Computed values

LDA predicts that a (010)-oriented AuSe surface in C2/m (5.6 Å thin film) has an E_surf of 1.02 J/m2. PET-OMat-S+D3(BJ) (machine-learned potential) gives a (001)-oriented S2Sn surface in Fd-3m (5.2 Å thin film) an E_surf of 0.50 J/m2. PBE predicts that a (001)-oriented Pd surface in Fm-3m (9.9 Å thin film) has an E_surf of 1.50 J/m2. As measured, Pd (fcc, Fm-3m) has a mean surface energy of 2.1 J/m². PBE predicts that a (010)-oriented C54 Si2Ti surface in Fddd (10.2 Å thin film) (remark: doubtful: it includes the strain energy of another functional's geometry) has an E_surf of 1.92 J/m2.